formula & symmetry & method & stiffness matrix element C$_{11}$ [GPa] & stiffness matrix element C$_{12}$ [GPa] & stiffness matrix element C$_{44}$ [GPa] \\
\hline
Mg$_{23}$Th$_{6}$ & Fm-3m & r2SCAN & 74.1 & 32.6 & 36.7 \\